First-principles data

| Formula | Symmetry | Functional | Result |
|---|---|---|---|
| Ba3Cu2Ga4 | P-6m2 | r2SCAN | maximum ρλ over the transport axes 74.2 ×10⁻¹⁶ Ω m²; transport spin polarization -6 % |
| Ca2Pt4Sn3Bi | P-4m2 | r2SCAN | real part of the dielectric function at 633 nm -8.3; imaginary part of the dielectric constant at a wavelength of 633 nm 12 |
| Y2Ta2GeSi | P4mm | r2SCAN | L* (CIELAB colour) 74; a* coordinate in CIELAB color space 2; colour coordinate b* -1; CIELAB chroma C* 2 |
| Ni8CoSc3 | R3m | r2SCAN | bulk modulus B0 161 GPa |
| zircon-type LaPO4 | - | r2SCAN | 11 component of the elastic stiffness tensor in Voigt notation 214 GPa; 12 component of the elastic stiffness tensor in Voigt notation 27.0 GPa; 13 component of the elastic stiffness tensor in Voigt notation 92.0 GPa; 33 component of the elastic stiffness tensor in Voigt notation 320 GPa; 44 component of the elastic stiffness tensor in Voigt notation 47.5 GPa; 66 component of the elastic stiffness tensor in Voigt notation 4.1 GPa |
| CrGaSe3 | Cmc21 | r²SCAN+rVV10 | b-axis hole effective mass 0.42 m_e; mh* (∥ c) 1.3 m_e; hole effective mass along the a axis 1.6 m_e |
| C14H17NO6S | P-1 | r²SCAN+rVV10 shifted to the HSE06 gap | refractive index at 589 nm for light polarized at 35° to a 1.55; n(589 nm) at 28° from the b axis 1.76; refractive index (589 nm, 27° from c) 2.08 |
| Sn3Pt2Y3 | P-62m | r2SCAN | reflectance at a wavelength of 450 nm 52 %; reflectance at a wavelength of 550 nm 49 %; reflectance at a wavelength of 633 nm 58 %; reflectance at a wavelength of 650 nm 58 % |
| Zn8Au2Hf | Immm | r2SCAN | density of states at the Fermi energy 0.26 per eV per atom |
| ZnCe2BaS5 | I4/mcm | r2SCAN | hole effective density of states (Nv) at 300 K 5.7e+20 per cm³; separation of the two highest valence bands in the VBM spin channel 0.00 eV; energy distance to the opposite-spin VBM 1.11 eV |
| CrCoNaF6 | P-31c | r²SCAN+U | site-projected magnetic moment of Co 2.65 μ_B; site-projected magnetic moment of Cr 2.42 μ_B; site-projected magnetic moment of F 0.04 μ_B |
| Al3Pt4La2Si | P-4m2 | r2SCAN | L* (CIELAB colour) 75; a* coordinate in CIELAB color space 3; colour coordinate b* 0.00; CIELAB chroma C* 3 |